Q: What does r²SCAN give for Co segregant at the N-terminated Rh(111)/WC-type TaN(0001) coincidence interface (one solute per 1.00 nm² of interface, lattice-matched at 16:13 surface cells with a 13.9° twist, mismatch strain of 1.5% and 1.5% taken up by TaN) (remark: not checked against measurements; an idealized interface, with no sites tried inside the TaN; the host has moments that may be an artifact; the fracture surfaces are metastable)?
A: The free-surface segregation energy of a substitutional solute in rhodium, segregated to the Rh fracture surface (negative if bound) is -0.23 eV.

Task: estimate the r²SCAN result for Mg-doped Σ9 (114)[1$\bar{1}$0] symmetric tilt grain boundary of fcc Rh (1 solute atom per 1.23 nm²) (remark: not checked against measurements; the host has moments that may be an artifact; the fracture surfaces are metastable).
Answer: FS segregation energy with the solute in its most stable site on either fracture surface, substitutional site in bulk Rh as zero (negative = bound) -1.01 eV

Q: What does r²SCAN give for nickel segregated at the Rh(111)∥TiN(001) coincidence interface (one solute per 1.00 nm² of interface, lattice-matched at 16:11 surface cells with a 4.3° twist, mismatch strain of 2.4% and -0.8% taken up by TiN) (remark: not checked against measurements; an idealized interface, with no sites tried inside the TiN; the host has moments that may be an artifact)?
A: The free-surface segregation energy of a substitutional solute in rhodium, segregated to the Rh fracture surface (negative if bound) is -0.19 eV.